formula  symmetry  method  result
monoclinic CsTa2O5(OH)  Cc  at 0 K, r2SCAN  maximum clamped Pockels coefficient r^S 23.92 pm/V; clamped Pockels figure of merit n³r maximised over direction 195.2 pm/V; maximum clamped EO figure of merit n³r/ε$_{r}$ (ε$_{r}$ in the field direction) 5.55 pm/V
Ca$_{5}$(BO$_{3}$)$_{3}$F  Cm  at 0 K, r2SCAN  maximum clamped Pockels coefficient r^S 1.79 pm/V; maximum n³r (clamped) 8.6 pm/V; clamped (n³r/ε)_max with ε along the field 0.98 pm/V
Cs$_{2}$S$_{2}$O$_{6}$  P6$_{3}$mc  at 0 K, r2SCAN  maximum clamped Pockels coefficient r^S 1.43 pm/V; maximum clamped EO figure of merit n³r/ε$_{r}$ (ε$_{r}$ in the field direction) 0.78 pm/V; clamped Pockels figure of merit n³r maximised over direction 5.0 pm/V
SrCdSiS$_{4}$  Ama2  at 0 K, r2SCAN+rVV10  maximum clamped Pockels coefficient r^S 2.04 pm/V; clamped Pockels figure of merit n³r maximised over direction 21.6 pm/V; maximum clamped EO figure of merit n³r/ε$_{r}$ (ε$_{r}$ in the field direction) 2.41 pm/V